Q: What does PBEsol+DMFT at 600 K, paramagnetic give for CsV2HS2 (P4/mmm) (double counting: following, kelvin: 600)?
A: The paramagnet's gap by DMFT is 0.0 eV, the paramagnet's largest lasting local moment along one axis by DMFT is 1.9 μB and the largest instantaneous local moment along one axis by DMFT is 2.43 μB.

Q: What does PBEsol+DMFT at 600 K with a fixed double counting, paramagnetic give for Co3VSe4 (P-43m) (double counting: fixed, kelvin: 600)?
A: The paramagnet's gap by DMFT is 0.0 eV, the mass enhancement by DMFT is 5.0, the electronic heat capacity coefficient γ by DMFT, per formula unit is 86.6 mJ/(mol K²), the paramagnet's largest lasting local moment along one axis by DMFT is 1.7 μB and the largest instantaneous local moment along one axis by DMFT is 2.30 μB.

Q: What does PBEsol+DMFT at 600 K with a fixed double counting, paramagnetic give for CoNi8In7 (Cm) (double counting: fixed, kelvin: 600)?
A: The paramagnet's gap by DMFT is 0.0 eV, the mass enhancement by DMFT is 1.6, the electronic heat capacity coefficient γ by DMFT, per formula unit is 38.4 mJ/(mol K²), the paramagnet's largest lasting local moment along one axis by DMFT is 0.6 μB and the largest instantaneous local moment along one axis by DMFT is 1.53 μB.

Task: estimate the PBEsol+DMFT at 600 K, paramagnetic result for vanadium monoxide (Pm-3m) (double counting: following, kelvin: 600).
Answer: paramagnet's gap by DMFT 0.0 eV, mass enhancement by DMFT 1.6, electronic heat capacity coefficient γ by DMFT, per formula unit 5.3 mJ/(mol K²), paramagnet's largest lasting local moment along one axis by DMFT 0.4 μB and largest instantaneous local moment along one axis by DMFT 1.80 μB

Q: What does PBEsol+DMFT at 600 K, paramagnetic give for calcite-type titanium borate (R-3c) (double counting: following, kelvin: 600)?
A: The paramagnet's gap by DMFT is 1.7 eV, the paramagnet's largest lasting local moment along one axis by DMFT is 1.0 μB and the largest instantaneous local moment along one axis by DMFT is 1.30 μB.

Task: estimate the PBEsol+DMFT at 600 K, paramagnetic result for YMn3O6 (Pban) (double counting: following, kelvin: 600).
Answer: paramagnet's gap by DMFT 1.7 eV, paramagnet's largest lasting local moment along one axis by DMFT 3.9 μB and largest instantaneous local moment along one axis by DMFT 3.98 μB

Q: What does PBEsol+DMFT at 600 K, paramagnetic give for BaPbMnO4 (I4mm) (double counting: following, kelvin: 600)?
A: The paramagnet's gap by DMFT is 0.7 eV, the paramagnet's largest lasting local moment along one axis by DMFT is 2.9 μB and the largest instantaneous local moment along one axis by DMFT is 3.13 μB.

Task: estimate the PBEsol+DMFT at 600 K, paramagnetic result for Rb2FeO3 (Cmcm) (double counting: following, kelvin: 600).
Answer: paramagnet's gap by DMFT 0.4 eV, paramagnet's largest lasting local moment along one axis by DMFT 3.7 μB and largest instantaneous local moment along one axis by DMFT 3.87 μB